Calculated properties

SrBiF7 (P21/m)
functional: DFT-r2SCAN
isochoric specific heat at 298 K: 0.446 J/(g K)

rhombohedral ZnO (R3m)
functional: DFT-r2SCAN
isochoric specific heat at 298 K: 0.490 J/(g K)

monoclinic CuGeO3 (P21/c)
functional: DFT-r2SCAN
isochoric specific heat at 298 K: 0.496 J/(g K)

rhombohedral Mn3NiMgO8 (R-3m)
functional: r²SCAN+U
isochoric specific heat at 298 K: 0.607 J/(g K)

Zn3BeSe4 (P-43m)
functional: DFT-r2SCAN
isochoric specific heat at 298 K: 0.351 J/(g K)

rhombohedral Ga2MnMgO6 (R3)
functional: r²SCAN+U
isochoric specific heat at 298 K: 0.572 J/(g K)

tetragonal MnZrAs2O8 (I-4m2)
functional: r²SCAN+U
isochoric specific heat at 298 K: 0.515 J/(g K)

La3MnInS7 (P63)
functional: DFT-r2SCAN
isochoric specific heat at 298 K: 0.344 J/(g K)

triclinic ZrIn3F7 (P1)
functional: r²SCAN+rVV10
isochoric specific heat at 298 K: 0.437 J/(g K)

apatite-type Sr10P6O24S
functional: DFT-r2SCAN
isochoric specific heat at 298 K: 0.495 J/(g K)

orthorhombic HgP2 (Pna21)
functional: DFT-r2SCAN
isochoric specific heat at 298 K: 0.251 J/(g K)

orthorhombic ordered Hg0.5Cd0.5Te (Pmn21)
functional: r²SCAN+rVV10
isochoric specific heat at 298 K: 0.172 J/(g K)